Simulation summary

r²SCANh predicts that BaTi6O13 in No. 2 has a net magnetic moment of 0.0 μB/atom.
r2SCAN predicts that Na6Hf2O7 in No. 2 has a net magnetic moment of 0.0 μB/atom.